## CoFe<sub>4</sub> [I4/mmm]
r²SCAN results
volume: 11.5 Å³/atom

## NNi<sub>3</sub>Pt [Pm-3m]
r²SCAN results
volume: 10.8 Å³/atom

## N<sub>16</sub>ScZr<sub>11</sub> [C2/m]
r²SCAN results
volume: 13.6 Å³/atom

## GeHf<sub>2</sub>O<sub>8</sub>Si [C2/m]
r²SCAN results
volume: 11.2 Å³/atom

## As<sub>4</sub>Ho<sub>3</sub>O<sub>16</sub>Tl [P-4m2]
r2SCAN+rVV10 results
volume: 12.8 Å³/atom

## InSi<sub>2</sub>Tm<sub>2</sub> [P4/mbm]
r²SCAN results
volume: 20.7 Å³/atom

## CsHf5Zr2N8 [R-3m]
r²SCAN results
volume: 13.1 Å³/atom

## TaWBC [Cmcm]
PBEsol results
volume: 10.6 Å³/atom